Computed values

formula & functional & conduction band offset (InAs₀.₂₅P₀.₅₆₂₅Sb₀.₁₈₇₅ relative to In₀.₇₅Al₀.₂₅As) [eV] & valence band offset (In₀.₇₅Al₀.₂₅As relative to InAs₀.₂₅P₀.₅₆₂₅Sb₀.₁₈₇₅) [eV] & calculated band gap Eg of In₀.₇₅Al₀.₂₅As [eV] & calculated band gap Eg of InAs₀.₂₅P₀.₅₆₂₅Sb₀.₁₈₇₅ [eV] \\
\hline
In₀.₇₅Al₀.₂₅As/InAs₀.₂₅P₀.₅₆₂₅Sb₀.₁₈₇₅ heterojunction on a (001) In₀.₇₅Al₀.₂₅As substrate & HSE06 with spin–orbit coupling & -0.051 & -0.211 & 0.851 & 0.589 \\